Computed values

Task: estimate the PBEsol result for a 2-atom W cluster on bare bixbyite In2O3(111) (lowest form found, including any reaction with the surface) (remark: the same calculation in r2SCAN+rVV10 missed its lab check; it reacts with the surface, and a lower structure may well be missing).
Answer: energy per atom to break the cluster up completely into isolated adatoms on the surface -0.49 eV, E/atom above the bulk metal 1.11 eV and average energy per atom needed to remove all atoms of the cluster from the surface to vacuum as free atoms 8.03 eV